Computed values

dissociative electron ionisation of isolated PtBr(CO)2 (products: PtBr(CO), CO⁺, 2 e⁻); CCSD(T)//ωB97X-D3(BJ) (remark: not checked against measurements); thermochemical threshold at 0 K: 15.01 eV
Si(100)-(2×1), with one H on each dimer atom, band of the antisymmetric C-H stretch of CH2 bonded to two C (mixed with the antisymmetric C-H stretch of CH2 bonded to C and Si; one mode per cell) at the reacting site after the step Si-H* + Si(nPr)(OMe)3 → Si-Si(nPr)(OMe)2* + MeOH, 1.2 nm² cell; DFT (PBEsol) (remark: the product may have lower forms); average length of the stretching bonds: 1.107 angstrom